tetragonal ZnSiAs2(100)/tetragonal AlGaAs2(001) [zincblende (100)] heterostructure, lattice match 4 | HSE06 (remark: not checked against measurements) | barrier height for holes going from ZnSiAs2 to AlGaAs2: 0.12 eV | barrier height for electrons going from AlGaAs2 to ZnSiAs2: 0.05 eV
Pbam PbZrO3(001) on Pca21 PtGeSe(010) | r²SCAN+rVV10 with HSE06 band edges | barrier height for holes going from PbZrO3 to PtGeSe: 0.17 eV | barrier height for electrons going from PtGeSe to PbZrO3: 2.81 eV
tetragonal CdGeAs2(110)/cubic CdS(110) heterostructure | r²SCAN+rVV10 with dielectric-dependent hybrid r²SCAN band edges (remark: not checked against measurements) | barrier height for holes going from CdGeAs2 to CdS: 1.60 eV | barrier height for electrons going from CdS to CdGeAs2: -0.55 eV
P213 ZrOS(110) on Pca21 Bi2MoO6(100) | r²SCAN+rVV10 with HSE06 band edges | barrier height for holes going from ZrOS to Bi2MoO6: 1.35 eV | barrier height for electrons going from Bi2MoO6 to ZrOS: 1.78 eV
A-Nd2O3(0001)/cubic RuSi(100) heterostructure | r²SCAN+rVV10 with HSE06 band edges (remark: 4f levels left out) | barrier height for holes going from Nd2O3 to RuSi: -2.70 eV | barrier height for electrons going from RuSi to Nd2O3: 1.88 eV
chalcopyrite-type ZnSnSb2(110)/chalcopyrite CuAlTe2(110) heterostructure, lattice match 3 | r²SCAN+rVV10 with HSE06 band edges (remark: this method missed its lab check) | barrier height for holes going from ZnSnSb2 to CuAlTe2: 0.74 eV | barrier height for electrons going from CuAlTe2 to ZnSnSb2: -1.00 eV
cubic CuI(110)/cubic InAs(110) heterostructure | r²SCAN+rVV10 with HSE06 band edges (remark: not checked against measurements) | barrier height for holes going from CuI to InAs: -0.26 eV | barrier height for electrons going from InAs to CuI: 2.01 eV
tetragonal ZnGeAs2(100)/tetragonal Si3Ge(110) [diamond structure (100)] heterostructure, lattice match 2 | r²SCAN+rVV10 with dielectric-dependent hybrid r²SCAN band edges (remark: not checked against measurements) | barrier height for holes going from ZnGeAs2 to Si3Ge: 0.28 eV | barrier height for electrons going from Si3Ge to ZnGeAs2: 0.45 eV
cubic ZnS(110)/tetragonal BaSrTi2O6(100) [perovskite (110)] heterostructure | r²SCAN+rVV10 with HSE06 band edges | barrier height for holes going from ZnS to BaSrTi2O6: 2.10 eV | barrier height for electrons going from BaSrTi2O6 to ZnS: 2.20 eV
rhombohedral Al4C3(0001)/tetragonal RbAgO(100) heterostructure | r²SCAN+rVV10 with HSE06 band edges | barrier height for holes going from Al4C3 to RbAgO: 1.60 eV | barrier height for electrons going from RbAgO to Al4C3: 0.86 eV
tetragonal AlGaAs2(100) [zincblende (110)]/tetragonal AlInP2(100) [zincblende (110)] heterostructure | r²SCAN+rVV10 with HSE06 band edges (remark: not checked against measurements) | barrier height for holes going from AlGaAs2 to AlInP2: 0.45 eV | barrier height for electrons going from AlInP2 to AlGaAs2: 0.01 eV
rhombohedral Ga2O3(10-11)/B1 HoN(100) heterostructure | r²SCAN+rVV10 with HSE06 band edges (remark: 4f levels left out) | barrier height for holes going from Ga2O3 to HoN: -2.55 eV | barrier height for electrons going from HoN to Ga2O3: 1.26 eV
tetragonal CdSnP2(110)/tetragonal ZnSnP2(110) heterostructure | r²SCAN+rVV10 (remark: not checked against measurements) | barrier height for holes going from CdSnP2 to ZnSnP2: -0.04 eV | barrier height for electrons going from ZnSnP2 to CdSnP2: -0.49 eV
Pnma Ca2Si(001) on I4/mmm OsAl2(110) | r²SCAN+rVV10 with HSE06 band edges | barrier height for holes going from Ca2Si to OsAl2: -0.02 eV | barrier height for electrons going from OsAl2 to Ca2Si: -0.38 eV
B1 MgO(100)/chalcopyrite MgGeP2(101) heterostructure | r²SCAN+rVV10 with HSE06 band edges | barrier height for holes going from MgO to MgGeP2: -2.43 eV | barrier height for electrons going from MgGeP2 to MgO: 2.18 eV
tetragonal ZnP2(001)/cubic C(100) heterostructure | r²SCAN+rVV10 with HSE06 band edges | barrier height for holes going from ZnP2 to C: 0.18 eV | barrier height for electrons going from C to ZnP2: -3.00 eV
rhombohedral MoS2(0001)/B3 AlSb(111)B heterostructure | r²SCAN+rVV10 with HSE06 band edges | barrier height for holes going from MoS2 to AlSb: -0.76 eV | barrier height for electrons going from AlSb to MoS2: -0.90 eV
α-GaGeTe(0001)/orthorhombic YAlO3(110) heterostructure | r²SCAN+rVV10 with HSE06 band edges | barrier height for holes going from GaGeTe to YAlO3: 3.15 eV | barrier height for electrons going from YAlO3 to GaGeTe: -3.40 eV
hexagonal AlN(10-10)/hexagonal Si3N4(11-20) heterostructure | r²SCAN+rVV10 with HSE06 band edges | barrier height for holes going from AlN to Si3N4: 0.49 eV | barrier height for electrons going from Si3N4 to AlN: 0.34 eV
trigonal Ac2O3(0001)/rhombohedral NaErS2(0001) heterostructure | r²SCAN+rVV10 with HSE06 band edges (remark: 4f levels left out) | barrier height for holes going from Ac2O3 to NaErS2: -1.54 eV | barrier height for electrons going from NaErS2 to Ac2O3: 0.20 eV
ε-GaSe(0001)/α-CaF2(111) heterostructure | r²SCAN+rVV10 with HSE06 band edges | barrier height for holes going from GaSe to CaF2: 3.92 eV | barrier height for electrons going from CaF2 to GaSe: -3.79 eV
tetragonal CuAlSe2(101)/tetragonal ZnSiAs2(101) heterostructure, lattice match 2 | r²SCAN+rVV10 with dielectric-dependent hybrid r²SCAN band edges (remark: this method missed its lab check) | barrier height for holes going from CuAlSe2 to ZnSiAs2: -0.99 eV | barrier height for electrons going from ZnSiAs2 to CuAlSe2: -0.21 eV
C2/c LaNbO4(110) on P3221 SiO2(01-11) | r²SCAN+rVV10 with HSE06 band edges | barrier height for holes going from LaNbO4 to SiO2: 1.11 eV | barrier height for electrons going from SiO2 to LaNbO4: -1.49 eV
triclinic HfZrO4(110) [baddeleyite (110)]/TiO2(100) (P42/mnm) heterostructure | r²SCAN+rVV10 with HSE06 band edges | barrier height for holes going from HfZrO4 to TiO2: -0.05 eV | barrier height for electrons going from TiO2 to HfZrO4: 1.95 eV
I4/mmm La2O2Te(103) on P-3m1 CaMg2Sb2(0001) | r²SCAN+rVV10 with HSE06 band edges | barrier height for holes going from La2O2Te to CaMg2Sb2: -1.11 eV | barrier height for electrons going from CaMg2Sb2 to La2O2Te: 0.33 eV
Cmcm Sr2Ta2O7(010) on Pnma SrHfO3(001) | r²SCAN+rVV10 with HSE06 band edges | barrier height for holes going from Sr2Ta2O7 to SrHfO3: -0.36 eV | barrier height for electrons going from SrHfO3 to Sr2Ta2O7: -1.74 eV
tetragonal MgSiAs2(001)/cubic AlAs(100) heterostructure, lattice match 2 | r²SCAN+rVV10 with HSE06 band edges (remark: not checked against measurements) | barrier height for holes going from MgSiAs2 to AlAs: 0.27 eV | barrier height for electrons going from AlAs to MgSiAs2: 0.04 eV
P-3m1 HfS2(0001) on P42/mnm SnO2(100) | r²SCAN+rVV10 with HSE06 band edges | barrier height for holes going from HfS2 to SnO2: 1.94 eV | barrier height for electrons going from SnO2 to HfS2: 0.93 eV
cubic LaAlO3(110)/polar orthorhombic ZrO2(110) heterostructure | r²SCAN+rVV10 with HSE06 band edges | barrier height for holes going from LaAlO3 to ZrO2: 0.28 eV | barrier height for electrons going from ZrO2 to LaAlO3: -0.36 eV
α-NdB3O6(10-1)/tetragonal SnF4(001) heterostructure | r²SCAN+rVV10 with HSE06 band edges (remark: 4f levels left out) | barrier height for holes going from NdB3O6 to SnF4: 4.32 eV | barrier height for electrons going from SnF4 to NdB3O6: 6.22 eV
cubic CaS(100)/B1 MgO(100) heterostructure | r²SCAN+rVV10 with HSE06 band edges | barrier height for holes going from CaS to MgO: 1.18 eV | barrier height for electrons going from MgO to CaS: -2.11 eV
Pnma YScO3(100) on Pnnm RuSb2(110) | r²SCAN+rVV10 with HSE06 band edges | barrier height for holes going from YScO3 to RuSb2: -2.75 eV | barrier height for electrons going from RuSb2 to YScO3: 3.03 eV